Computed values

CaMgSc4O8 (#160) by r²SCAN => hole mass (in the ab plane) 4.7 m_e, hole mass (along c) 1.5 m_e